Simulation summary

At the r2SCAN+D3(BJ) level, ReWS2Se2 in Pm shows a mean distance from the Re site to its 6 nearest neighbours of 2.463 Å.
According to r2SCAN+D3(BJ), ReHf2WS5Se3 in Pm has a mean distance from the Re site to its 6 nearest neighbours of 2.450 Å.
According to r2SCAN+D3(BJ), Re4Se5S3 in Cm has a mean distance from the Re site to its 6 nearest neighbours of 2.475 Å.
At the rev-vdW-DF2 level, Re4STe7 in Cm shows a mean distance from the Re site to its 6 nearest neighbours of 2.699 Å.
At the PBE+D3(BJ) level, MoRe3S5Se3 in Pm shows a mean distance from the Re site to its 6 nearest neighbours of 2.439 Å.